With optPBE-vdW, we obtain for the Mg-Ni compound MgNi5 (#65) (remark: doubtful: it includes the strain energy of another functional's geometry) an enthalpy of formation of -0.05 eV/atom.
Calculations on Pt3SnS3Se5 (#6) with r2SCAN+D3(BJ) yield a min. Pt–1NN distance of 2.404 Å and a longest Pt bond length in the first coordination shell of 2.522 Å.
With HSE06, we obtain for La2AlSi2 (lanthanum aluminum silicide) (#71) an enthalpy of formation of -0.72 eV/atom.
With r²SCAN, we obtain for In2GaP2As (Immm) (at 15 GPa) a unit cell dimension a of 3.619 Å, a cell parameter along the b axis of 5.203 Å, a c-axis lattice parameter of 11.23 Å, a density ρ of 6.850 g/cm³, an average distance from each atom to its closest neighbor of 2.551 Å and a min. In–1NN distance of 2.618 Å.